DFT results

the study of a defect in DD-RSH-CAM (with r2SCAN+rVV10's lattice and size correction) run on SrBi2O4 [C2/m], interstitial H finished: acceptor charge transition level (CTL) of the defect above EV in DD-RSH-CAM = 4.24 eV, DD-RSH-CAM depth of the defect's deepest level from the nearer band edge = 0.56 eV, interstitial H donor level below the CBM (DD-RSH-CAM) = 0.56 eV, DD-RSH-CAM formation energy of H_i⁺ at the VBM referenced to H2 gas = -2.88 eV
the study of a defect in DD-RSH-CAM (with r2SCAN+rVV10's lattice and size correction) run on AlSeBr7 [Pc], H_i finished: acceptor charge transition level (CTL) of the defect above EV in DD-RSH-CAM = 2.57 eV, DD-RSH-CAM depth of the defect's deepest level from the nearer band edge = 2.01 eV, interstitial H donor level below the CBM (DD-RSH-CAM) = 2.69 eV, DD-RSH-CAM formation energy of H_i⁺ at the VBM referenced to H2 gas = -0.92 eV
the study of a defect in DD-RSH-CAM (on r2SCAN+rVV10's structures) run on Ag2HfI2Cl4 [P2/c], S_Cl finished: acceptor charge transition level (CTL) of the defect above EV in DD-RSH-CAM = 0.47 eV, DD-RSH-CAM depth of the defect's deepest level from the nearer band edge = 0.47 eV
the study of a defect in DD-RSH-CAM (on r2SCAN's structures) run on La4O4TeSe [P-3m1], As on Se's site finished: acceptor charge transition level (CTL) of the defect above EV in DD-RSH-CAM = 0.29 eV, DD-RSH-CAM depth of the defect's deepest level from the nearer band edge = 0.29 eV
the study of a defect in DD-RSH-CAM (with r2SCAN's lattice and size correction) run on Ag4HgGe2S7 [Cc], H_i finished: acceptor charge transition level (CTL) of the defect above EV in DD-RSH-CAM = 1.82 eV, DD-RSH-CAM depth of the defect's deepest level from the nearer band edge = 0.30 eV, interstitial H donor level below the CBM (DD-RSH-CAM) = 0.30 eV, DD-RSH-CAM formation energy of H_i⁺ at the VBM referenced to H2 gas = -0.23 eV
the study of a defect in DD-RSH-CAM (with r2SCAN's lattice and size correction) run on mercury platinum oxide HgPtO2 [P21/c], v_O finished: acceptor charge transition level (CTL) of the defect above EV in DD-RSH-CAM = 2.07 eV
the study of a defect in DD-RSH-CAM (with r2SCAN's lattice and size correction) run on dysprosium orthogallate (DyGaO3) [Pnma], v_O (remark: 4f levels left out) finished: acceptor charge transition level (CTL) of the defect above EV in DD-RSH-CAM = 6.26 eV, DD-RSH-CAM depth of the defect's deepest level from the nearer band edge = 2.65 eV, DD-RSH-CAM donor ionisation energy E_CBM − ED of the anion vacancy = 2.43 eV
the study of a defect in DD-RSH-CAM (with r2SCAN+rVV10's lattice and size correction) run on gallium monosulfide (GaS) [R-3m], H_i finished: acceptor charge transition level (CTL) of the defect above EV in DD-RSH-CAM = 1.53 eV, DD-RSH-CAM depth of the defect's deepest level from the nearer band edge = 1.23 eV, interstitial H donor level below the CBM (DD-RSH-CAM) = 1.23 eV, DD-RSH-CAM formation energy of H_i⁺ at the VBM referenced to H2 gas = 0.44 eV